DFT results

- HF-induced splitting of InF2(H2O)-OIn(OH)2(H2O) (In2O3 model cluster) at its In–O bond with H3O⁺ as co-reactant under aqueous conditions, 3 extra explicit H2O, [preassociated etchant] = 1 M, via initial coordination of the entering group to the metal: PBE0-D3(BJ)/SMD//B3LYP-D4 (remark: this method missed its lab check; the change with temperature is unreliable; the metal has fewer neighbors than in many solids, so may react far more easily than its film; the metal may hold too few waters; ωB97M-V's barriers on metals are below measured ones; forms with a further bridge, which can be much lower, were left out) log10 k (Eyring, per bond, k in s⁻¹, 80 °C, 1 M preassociated etchant) 5.1
- aqueous cleavage of the Si-N bond of Si(SiH3)(NH2)2-NHSiH3 (a cluster model of silicon-rich nitride) by HF with H3O⁺, 3 extra explicit H2O, [preassociated etchant] = 1 M, associative mechanism: ωB97M-V/C-PCM//B3LYP-D4 (remark: this method missed its lab check; the change with temperature is unreliable; probably overstates the barrier, as another protonated group would leave first; ωB97M-V's Si-N barriers are far below those from measured etch rates) log10 k (Eyring, per bond, k in s⁻¹, 80 °C, 1 M preassociated etchant) 5.3
- SiHF-Si bond along an edge of a ten-atom silicon cage with H caps, as on Si(100), under aqueous H2O2/HF oxidation, nonconcerted oxidation, 3 additional explicit H₂O, 1 M preformed etchant complex: LC-ωPBE-D3(BJ)/SMD//B3LYP-D4 (remark: this method missed its lab check; the change with temperature is unreliable) log10 k (Eyring, per bond, k in s⁻¹, 80 °C, 1 M preassociated etchant) -1.2
- aqueous-phase oxidation of the Si-Si bond of SiH(OSiH3)(SiH3)-SiH3 (Si native-oxide cluster model) by H2O2 + HF, nonconcerted oxidation, 3 additional explicit H₂O, 1 M preformed etchant complex: LC-ωPBE-D3(BJ)/SMD//B3LYP-D4 (remark: this method missed its lab check; the change with temperature is unreliable) log10 k (Eyring, per bond, k in s⁻¹, 80 °C, 1 M preassociated etchant) -7.3
- Si–N bond cleavage by aqueous OH⁻ in the silicon nitride cluster model Si(NH2)2(OH)-NHSiH3, 4 extra explicit H2O, [etchant] = 1 M, associative pathway: PBE0-D3(BJ)/SMD//B3LYP-D4 (remark: this method missed its lab check; the change with temperature is unreliable; ωB97M-V's Si-N barriers are far below those from measured etch rates) log10 of the Eyring rate constant per bond (s⁻¹) at 80 °C and 1 M etchant 3.7
- Si-O bond cleavage of Si(OH)2F-OH by aqueous HF together with HCl, 3 extra explicit H2O, [preassociated etchant] = 1 M, associative mechanism: ωB97M-V/C-PCM//B3LYP-D4 (remark: this method missed its lab check; the change with temperature is unreliable) log10 k (Eyring, per bond, k in s⁻¹, 80 °C, 1 M preassociated etchant) 3.8
- aqueous oxidation of the Si-H bond of Si(OSiH3)2(SiH3)-H (a cluster model of silicon's native oxide) by peracetic acid with HF, nonconcerted oxidation, 3 additional explicit H₂O, 1 M preformed etchant complex: LC-ωPBE-D3(BJ)/SMD//B3LYP-D4 (remark: this method missed its lab check; the change with temperature is unreliable) log10 k (Eyring, per bond, k in s⁻¹, 80 °C, 1 M preassociated etchant) -6.2
- the aqueous cleavage of the Hf-O bond of Hf(OH)F2-OHf(OH)3 (a cluster model of HfO2) by OH⁻, 3 further explicit waters, etchant at 1 mol/L, hydrolysis: PBE0-D3(BJ)/SMD//B3LYP-D4 (remark: this method missed its lab check; the change with temperature is unreliable; the metal has fewer neighbors than in many solids, so may react far more easily than its film; the metal may hold too few waters; ωB97M-V's barriers on metals are below measured ones; forms with a further bridge, which can be much lower, were left out) log10 of the Eyring rate constant per bond (s⁻¹) at 80 °C and 1 M etchant 4.1